Simulation summary

tantalum disilicide (TaSi₂) in P6₂22, Mn diffusing by the vacancy mechanism, replacing tantalum, with a tantalum-site vacancy as its partner by optB86b-vdW on r2SCAN geometries -> magnetic moment of Mn in the lowest-energy state 0.0 μB
copper (Cu) in Fm3̄m, Mn_Cu + C_i defect complex, cell with 108 lattice sites, defect–defect distance 1.86 Å, 4 bridging host atoms, C 5-fold coordinated to Cu by r2SCAN -> magnetic moment on the Mn atom 3.33 μB, magnetic moment on the C atom 0.15 μB